{"compound": "amorphous InGaZnO4 (cooled at 3 K/ps)", "system": "O atom (bonded to 1 In, 1 Ga and 2 Zn; 2.87 Å from the defect) at an O vacancy holding one H (charge +1; as H on metal; the missing O was bonded to 2 Ga and 2 Zn; nearest metals Zn at 1.6 Å, Zn at 2.2 Å, Ga at 2.3 Å, Ga at 2.6 Å and Ga at 3.5 Å)", "method": "r²SCAN", "remark": "not checked against measurements; a learned potential made the glass; without the cell's charged background, about 0.2 eV higher per unit of positive charge; with the core hole its sign may differ", "initial-state O 1s binding-energy shift (relative to its element's mean in the defect-free film) [eV]": 0.09, "initial-state O 1s binding-energy shift (relative to the same atom without the defect) [eV]": -0.07}
{"compound": "amorphous In-Zn-O with In:Zn = 1:3", "system": "O atom (bonded to 1 In and 3 Zn; 3.24 Å from the defect) at an O vacancy holding one H (charge +1; as H on metal; the missing O was bonded to 2 In and 2 Zn; nearest metals Zn at 1.8 Å, Zn at 2.3 Å, In at 2.5 Å, In at 2.6 Å and Zn at 2.8 Å)", "method": "r²SCAN", "remark": "not checked against measurements; a learned potential made the glass; without the cell's charged background, about 0.2 eV higher per unit of positive charge; with the core hole its sign may differ", "initial-state O 1s binding-energy shift (relative to its element's mean in the defect-free film) [eV]": 0.05, "initial-state O 1s binding-energy shift (relative to the same atom without the defect) [eV]": -0.07}
{"compound": "amorphous multicomponent oxide with In, Ga and Zn cations in a mole ratio of 4:2:3", "system": "O atom (bonded to 1 In and 2 Ga; 3.89 Å from the defect) at interstitial H (charge +1; as a hydroxyl; nearest metals Zn at 2.5 Å, Zn at 2.5 Å, In at 2.5 Å, Ga at 2.8 Å and Ga at 2.8 Å)", "method": "r²SCAN", "remark": "not checked against measurements; a learned potential made the glass; without the cell's charged background, about 0.2 eV higher per unit of positive charge; with the core hole its sign may differ", "initial-state O 1s binding-energy shift (relative to its element's mean in the defect-free film) [eV]": -0.18, "initial-state O 1s binding-energy shift (relative to the same atom without the defect) [eV]": -0.02}
{"compound": "amorphous In-Ga-Zn oxide (In:Ga:Zn = 1:1:4)", "system": "O atom (bonded to 3 In and 1 Zn; 3.79 Å from the defect) at interstitial H (charge +1; as a hydroxyl; nearest metals Zn at 2.3 Å, Zn at 2.5 Å, Zn at 2.5 Å, In at 2.6 Å and Ga at 2.7 Å)", "method": "r²SCAN", "remark": "not checked against measurements; a learned potential made the glass; without the cell's charged background, about 0.2 eV higher per unit of positive charge; with the core hole its sign may differ", "initial-state O 1s binding-energy shift (relative to its element's mean in the defect-free film) [eV]": 0.13, "initial-state O 1s binding-energy shift (relative to the same atom without the defect) [eV]": 0.07}
{"compound": "amorphous multicomponent oxide with In, Ga and Zn cations in a mole ratio of 3:1:2", "system": "O atom (bonded to 4 In; 2.75 Å from the defect) at an O vacancy holding one H (charge -1; as H on metal; the missing O was bonded to 3 In and 1 Zn; nearest metals In at 1.7 Å, In at 2.1 Å, In at 2.5 Å, In at 2.7 Å and Zn at 3.7 Å)", "method": "r²SCAN", "remark": "not checked against measurements; a learned potential made the glass; it may ionize in a larger cell; metals trap two of the electrons, and in HSE06 such forms are almost never as stable as charge +1; without the cell's charged background, about 0.2 eV higher per unit of positive charge; with the core hole its sign may differ", "initial-state O 1s binding-energy shift (relative to its element's mean in the defect-free film) [eV]": -0.26, "initial-state O 1s binding-energy shift (relative to the same atom without the defect) [eV]": -0.01}
{"compound": "amorphous In-Zn-O with In:Zn = 5:1", "system": "O atom (bonded to 3 In; 2.46 Å from the defect) at an O vacancy (charge 0; the missing O was bonded to 4 In; nearest metals In at 2.0 Å, In at 2.1 Å, In at 2.3 Å, In at 2.4 Å and In at 3.5 Å)", "method": "r²SCAN", "remark": "not checked against measurements; a learned potential made the glass; it may ionize in a larger cell; with the core hole its sign may differ", "initial-state O 1s binding-energy shift (relative to its element's mean in the defect-free film) [eV]": 0.48, "initial-state O 1s binding-energy shift (relative to the same atom without the defect) [eV]": 0.35}
{"compound": "am-Ga₂O₃", "system": "O atom (bonded to 3 Ga; 2.53 Å from the defect) at an O vacancy holding one H (charge -1; as H on metal; the missing O was bonded to 3 Ga; nearest metals Ga at 1.8 Å, Ga at 1.9 Å, Ga at 2.4 Å, Ga at 3.3 Å and Ga at 3.6 Å)", "method": "r²SCAN", "remark": "not checked against measurements; a learned potential made the glass; metals trap two of the electrons, and in HSE06 such forms are almost never as stable as charge +1; without the cell's charged background, about 0.2 eV higher per unit of positive charge; with the core hole its sign may differ", "initial-state O 1s binding-energy shift (relative to its element's mean in the defect-free film) [eV]": 0.11, "initial-state O 1s binding-energy shift (relative to the same atom without the defect) [eV]": 0.13}
{"compound": "amorphous multicomponent oxide with In, Ga and Zn cations in a mole ratio of 1:3:6", "system": "O atom (bonded to 1 In, 1 Ga and 2 Zn; 2.85 Å from the defect) at an O vacancy holding one H (charge -1; as H on metal; the missing O was bonded to 1 In, 2 Ga and 1 Zn; nearest metals Ga at 1.7 Å, Ga at 1.7 Å, Zn at 1.9 Å, In at 2.6 Å and Ga at 3.2 Å)", "method": "r²SCAN", "remark": "not checked against measurements; a learned potential made the glass; metals trap two of the electrons, and in HSE06 such forms are almost never as stable as charge +1; without the cell's charged background, about 0.2 eV higher per unit of positive charge; with the core hole its sign may differ", "initial-state O 1s binding-energy shift (relative to its element's mean in the defect-free film) [eV]": 0.38, "initial-state O 1s binding-energy shift (relative to the same atom without the defect) [eV]": -0.08}
{"compound": "amorphous multicomponent oxide with In, Ga and Zn cations in a mole ratio of 5:1:6", "system": "O atom (bonded to 1 In, 1 Ga and 1 Zn; 2.92 Å from the defect) at an O vacancy holding two H (charge +2; as one H on metal and a hydroxyl; the missing O was bonded to 2 In and 1 Ga; nearest metals Ga at 1.7 Å, In at 2.1 Å, Zn at 3.2 Å, In at 3.3 Å and Zn at 3.4 Å)", "method": "r²SCAN", "remark": "not checked against measurements; a learned potential made the glass; without the cell's charged background, about 0.2 eV higher per unit of positive charge; with the core hole its sign may differ", "initial-state O 1s binding-energy shift (relative to its element's mean in the defect-free film) [eV]": 0.29, "initial-state O 1s binding-energy shift (relative to the same atom without the defect) [eV]": -0.14}
{"compound": "amorphous Ga-Zn oxide (Ga:Zn = 1:2)", "system": "O atom (bonded to 1 Ga and 3 Zn; 2.84 Å from the defect) at an O vacancy holding one H (charge -1; as H on metal; the missing O was bonded to 2 Ga and 1 Zn; nearest metals Ga at 1.6 Å, Ga at 1.7 Å, Zn at 2.1 Å, Zn at 2.6 Å and Zn at 3.5 Å)", "method": "r²SCAN", "remark": "not checked against measurements; a learned potential made the glass; metals trap two of the electrons, and in HSE06 such forms are almost never as stable as charge +1; without the cell's charged background, about 0.2 eV higher per unit of positive charge; with the core hole its sign may differ", "initial-state O 1s binding-energy shift (relative to its element's mean in the defect-free film) [eV]": 0.30, "initial-state O 1s binding-energy shift (relative to the same atom without the defect) [eV]": -0.18}
{"compound": "amorphous multicomponent oxide with In, Ga and Zn cations in a mole ratio of 1:3:2", "system": "O atom (bonded to 2 In and 2 Ga; 3.36 Å from the defect) at an O vacancy (charge +2; the missing O was bonded to 3 Ga; nearest metals Ga at 1.9 Å, Ga at 1.9 Å, Ga at 2.4 Å, Zn at 2.7 Å and Zn at 3.1 Å)", "method": "r²SCAN", "remark": "not checked against measurements; a learned potential made the glass; without the cell's charged background, about 0.2 eV higher per unit of positive charge; with the core hole its sign may differ", "initial-state O 1s binding-energy shift (relative to its element's mean in the defect-free film) [eV]": 0.70, "initial-state O 1s binding-energy shift (relative to the same atom without the defect) [eV]": 0.28}
{"compound": "Al2O3 on 4H-SiC(0001)", "system": "model's only O atom bonded to three Al and one Si in the amorphous Al2O3 in a stack", "method": "PBEsol on HSE06 geometries", "remark": "atoms' shifts narrowly missed their lab check; one small model of the interface", "initial-state O 1s binding-energy shift (relative to the mean line inside the amorphous Al2O3) [eV]": 0.25}
{"compound": "amorphous multicomponent oxide with In, Ga and Zn cations in a mole ratio of 2:1:2", "system": "O atom (bonded to 3 In and 1 Ga; to 1 In, 1 Ga and 1 Zn without the defect; 2.55 Å from the defect) at interstitial H (charge -1; as H on metal; nearest metals Zn at 1.6 Å, Ga at 1.8 Å, In at 3.0 Å, Zn at 3.5 Å and In at 3.5 Å)", "method": "r²SCAN", "remark": "not checked against measurements; a learned potential made the glass; usually not the lowest form at this charge; includes a lasting rearrangement of the glass; without the cell's charged background, about 0.2 eV higher per unit of positive charge; with the core hole its sign may differ", "initial-state O 1s binding-energy shift (relative to its element's mean in the defect-free film) [eV]": -0.33, "initial-state O 1s binding-energy shift (relative to the same atom without the defect) [eV]": 0.00}
{"compound": "amorphous In-Ga oxide (In:Ga = 1:1)", "system": "O atom (bonded to 1 In and 2 Ga; to 2 In and 2 Ga without the defect; 3.32 Å from the defect) at interstitial H (charge -1; as H on metal; nearest metals Ga at 1.7 Å, In at 2.0 Å, Ga at 3.3 Å, In at 3.3 Å and In at 3.4 Å)", "method": "r²SCAN", "remark": "not checked against measurements; a learned potential made the glass; usually not the lowest form at this charge; without the cell's charged background, about 0.2 eV higher per unit of positive charge; with the core hole its sign may differ", "initial-state O 1s binding-energy shift (relative to its element's mean in the defect-free film) [eV]": -0.22, "initial-state O 1s binding-energy shift (relative to the same atom without the defect) [eV]": -0.14}